According to HSE06 ΔSCF on r²SCAN+rVV10 geometries, an S atom (bonded to 2 H, and to Si of the surface) of intact adsorbed H2S on pristine β-Si3N4(10-10) (at a coverage of 0.76/nm²) (remark: not checked against measurements; less sure, as electrons probably drifted into a level that the hole pulls down) has a sulfur 2p3/2 core-electron binding energy shift (ΔCEBE) from S bonded to 2 H in gaseous H2S of 1.88 eV.
At the r²SCAN ΔSCF on r²SCAN+rVV10 geometries level, an S atom (bonded to H and C, and to Ge of the surface) of intact adsorbed BuSH on clean (100) surface of germanium with p(2×2) ordering of buckled dimers (at a coverage of 0.78/nm²) (remark: not checked against measurements; less sure, as electrons probably drifted into a level that the hole pulls down) shows a core-level S 2p3/2 binding-energy shift (relative to S bonded to H and C in gaseous BuSH) of -0.06 eV and a final-state (screening) part of the S 2p3/2 shift (relative to S bonded to H and C in gaseous BuSH) of -2.61 eV.
According to RPBE ΔSCF on r²SCAN+rVV10 geometries, an S atom (in C2H5S; bonded to C, and to 4 Ti of the surface) of reacted EtSH (split into C2H5S (on Ti) and H (on Ti)) on clean Ti(0001) (at a coverage of 0.84/nm²) (remark: not checked against measurements; other products may be lower) has a core-level S 2p3/2 binding-energy shift (relative to S bonded to H and C in gaseous EtSH, after adding the adsorbate-free surface's work function) of -2.12 eV.
According to PBEsol ΔSCF on r²SCAN+rVV10 geometries, an S atom (in C2H5S; bonded to C, and to 3 Ni of the surface) of reacted EtSH (split into C2H5S (on Ni) and H (on Ni)) on clean Ni(111) (at a coverage of 1.20/nm²) (remark: not checked against measurements; other products may be lower) has a core-level S 2p3/2 binding-energy shift (relative to S bonded to H and C in gaseous EtSH, after adding the adsorbate-free surface's work function) of -1.47 eV.
At the HSE06 ΔSCF on r²SCAN+rVV10 geometries level, an S atom (bonded to H and C, and to Al of the surface; accepting an H bond from O, donating an H bond to O) of intact adsorbed EtSH on hydroxylated α-Al2O3(1-102), with 4.1 terminal OH and 4.1 bridging OH per nm² (coverage 0.82 per nm²) (remark: not checked against measurements; at best metastable, as a reacted form is lower) shows a S 2p3/2 core-level shift (CLS) referenced to S bonded to H and C in gas-phase C2H5SH of -1.34 eV.
At the PBEsol ΔSCF on r²SCAN+rVV10 geometries level, an S atom (in SH; bonded to H, and to 3 W of the surface) of the adsorbed product of the step H2S → SH* + H* (H2S dissociates at a bond to H) on (110) surface of tungsten with a 2×1 superstructure of oxygen in threefold hollows at half-monolayer coverage (at a coverage of 0.88/nm²) (remark: not checked against measurements; the product may have lower forms) shows a work-function-corrected S 2p3/2 binding energy shift vs. S with 2 bonded H neighbours in H2S vapour (Φ of the adsorbate-free surface added) of -2.62 eV.